DFT results

Task: estimate the DFT-r2SCAN result for the (211) surface of B2 FeCo (Pm-3m).
Answer: E_vac − EF 4.22 eV

Q: What does DFT-r2SCAN give for orthorhombic Ca3Cu4Sn4 (121) (Immm)?
A: The E_vac − EF is 3.86 eV.

Q: What does DFT-r2SCAN give for the (210) surface of TiTaN2 (P4/mmm)?
A: The E_vac − EF is 3.05 eV.

Q: What does DFT-r2SCAN give for monoclinic Pt3Si4 (10-1) (C2/m)?
A: The E_vac − EF is 4.90 eV.

Task: estimate the DFT-r2SCAN result for cubic palladium monosilicide (210) (P2_13).
Answer: E_vac − EF 4.67 eV

Q: What does DFT-PBEsol give for tetragonal ordered Hf0.8Zr0.2N (310) (I4/m)?
A: The E_vac − EF is 2.33 eV.

Task: estimate the r2SCAN+rVV10 result for orthorhombic NiGeSb (100) (Pbca) (NM calculation).
Answer: E_vac − EF 4.60 eV

Q: What does DFT-r2SCAN give for rhombohedral YScS2 (10-14) (R-3m)?
A: The E_vac − EF is 2.46 eV.

Task: estimate the r2SCAN+rVV10 result for orthorhombic CaMgTl (101) (Pnma).
Answer: E_vac − EF 3.09 eV

Q: What does DFT-r2SCAN give for tetragonal TiGaAl2 (212) (P4/mmm)?
A: The E_vac − EF is 4.23 eV.

Q: What does r2SCAN+rVV10 give for tetragonal TaMoN (001) (P4/nmm)?
A: The E_vac − EF is 2.75 eV.

Q: What does DFT-r2SCAN give for rhombohedral Fe4Ni (01-12) (R-3m)?
A: The E_vac − EF is 3.86 eV.